Computed values

| Formula | System | Theory | Remark | Result |
|---|---|---|---|---|
| the reaction RuCl(CO)* → RuCl* + CO* on Al-terminated RuAl(100) | - | rev-vdW-DF2 | this method puts whole depositions too far uphill | reaction energy at infinite separation of the adsorbed species 1.24 eV |
| elementary step CHCHCHCCHCH* + * → CHCHCCH* + C2H2* on Ru(10-11) | - | RPBE//rev-vdW-DF2 | not checked against measurements | reaction energy at infinite separation of the adsorbed species -0.30 eV |
| CH2CO* dissociation to CH2C* + O* at the (321) surface of molybdenum | - | rev-vdW-DF2 | not checked against measurements | reaction energy at infinite separation of the adsorbed species -1.61 eV |
| pristine W(110) | reaction Hf(MeCp)2Me(OMe) → C14H19HfO* + H* (by C-H scission; Hf(MeCp)2Me(OMe) = methoxo(methyl)bis(methylcyclopentadienyl)hafnium) at a full inhibitor layer of ethanol (bound by EtOH → C2H5O* + ½ H2; 6.7 per nm²), in-plane cell area 1.48 nm² | rev-vdW-DF2//r2SCAN+rVV10 | not checked against measurements; a product has no bond to the surface, and might desorb; the inhibitors move aside, over an unknown barrier | reaction energy with the products still adsorbed, referenced to the separated reactants 0.86 eV |
| CH2CH2OH* dissociation to CH2CHOH* + H* at the (111) surface of rhodium | - | r2SCAN+rVV10//rev-vdW-DF2 | not checked against measurements; the slab's lower magnetic state isn't used | reaction energy at infinite separation of the adsorbed species -0.35 eV |
| methylated amorphous SiO2 (a model of SiOCH), with 2.8 Si-CH3 and 1.4 OH per nm² | reaction [C5H7O2]* + MoO2Cl2 → Cl* + [C5H7O2]MoO2Cl* at a full inhibitor layer of acetylacetone (enol) (bound by Hacac + OH* → C5H7O2* + H2O; 0.7 per nm²), 1.45 nm² cell | HSE06-D3(BJ)//r2SCAN+rVV10 | not checked against measurements; one patch of a glass that a learned potential made; the slab may have a lower form | reaction energy with the products still adsorbed, referenced to the separated reactants 0.74 eV |
| CH3CH2C* dissociation to CH3CHC* + H* at the (211) surface of iridium | - | optB88-vdW//rev-vdW-DF2 | not checked against measurements | reaction energy at infinite separation of the adsorbed species -0.18 eV |
| reaction P2* → 2 P* on Al-terminated γ-TiAl(110) | - | RPBE//rev-vdW-DF2 | not checked against measurements | reaction energy at infinite separation of the adsorbed species 0.16 eV |